Simulation summary

When a single H2S molecule on a free-standing h-BN monolayer with a pore formed by removing one six-membered ring and passivating each of the 6 edge atoms with one H (at the transition state for passing through) is calculated with r2SCAN+rVV10, the maximum guest harmonic frequency in the rigid-sheet approximation is 2697 cm⁻¹, the ω_harm of the guest (2nd highest mode, fixed sheet) is 2645 cm⁻¹, the 3rd highest harmonic wavenumber of the guest with the sheet frozen is 1198 cm⁻¹, the 4th highest harmonic wavenumber of the guest species (membrane atoms fixed) is 556 cm⁻¹, the 5th highest harmonic wavenumber of the guest species (membrane atoms fixed) is 401 cm⁻¹ and the 6th highest harmonic wavenumber of the guest species (membrane atoms fixed) is 315 cm⁻¹.